Calculated properties

Task: estimate the PBE0-D3(BJ) result for gaseous MoCl5(OSiMe3).
Answer: dipole moment 5.61 D, HOMO energy -8.52 eV, computed HOMO-LUMO gap 3.23 eV, zero-point energy 320.9 kJ/mol, standard entropy at 298 K 583 J/(mol K) and harmonic wavenumber of the strongest infrared band 850 cm-1

Task: estimate the r²SCAN+rVV10 result for an isolated slab with 8 metal-atom layers built from bulk P21/c ZrO2 in the (-101) orientation (3 substitutional (NH)_O per 35 Å² of each surface) (remark: not checked against measurements).
Answer: mean bond length of NH bound to 3 cations (at the surface) 2.22 Å, mean Bader charge of NH bound to 3 cations (at the surface) -1.21 e, mean bond length of NH2 bound to 2 cations (at the surface) 2.32 Å, mean Bader charge of NH2 bound to 2 cations (at the surface) -0.65 e, mean bond length of O bound to 3 cations (at the surface) 2.10 Å and mean Bader charge of O bound to 3 cations (at the surface) -1.32 e

Q: What does HSE06 (partly with r²SCAN force constants) + T-matrix and Boltzmann transport give for a substitutional oxygen impurity in Ge-I (charge state -1, 1 unpaired electron, off-center O, resembling a vacancy-interstitial pair, phonon-carrier scattering neglected, defect concentration 1×10²⁰ cm⁻³) (remark: the same calculation in r2SCAN missed its lab check on dopants that give free carriers; leaves out scattering by the defect's spin or reorientation; from a small supercell, whose images affect the defect strongly; rough, as an atom is too loosely held to be harmonic)?
A: The lattice thermal conductivity at 300 K (free paths limited by boundaries to 20 nm) is 5.75 W/(m K), the lattice thermal conductivity at 300 K (free paths limited by boundaries to 100 nm) is 9.36 W/(m K) and the lattice thermal conductivity at 300 K (free paths limited by boundaries to 1000 nm) is 13.8 W/(m K).

Q: What does rev-vdW-DF2 give for the surface reaction SiI3N(C(CH3)(NCH3))(CH3)(ads) → Me-amd(ads) + SiI3(ads) on CoSi2(111) (Si termination) (Me-amd: N,N'-dimethylacetamidinate) (remark: this method missed its lab check; a lower, chelated state may have been missed; only an estimate, as no saddle converged)?
A: The activation barrier from the adsorbed reactant is 0.55 eV.